{"formula": "m-HfO₂", "case": "In on the Hf site paired with a H interstitial defect, most favourable atomic arrangement for each defect charge", "xc": "HSE06", "remark": "the pair may not be bound; it may have changed its form; not checked against measurements", "ΔE_form (-2% biaxial strain, (001) plane, q = -2, EF at VBM) [meV]": 314}
{"formula": "beta-Ga2O3", "sg": "C2/m", "case": "Cl on O's site next to Zn on Ga's site, in its lowest form at each charge", "xc": "HSE06", "remark": "the supercell may bias an open shell's anisotropy; a charge isn't stable at this strain; not checked against measurements", "ΔE_form (-2% biaxial strain, (001) plane, q = +1, EF at VBM) [meV]": 460}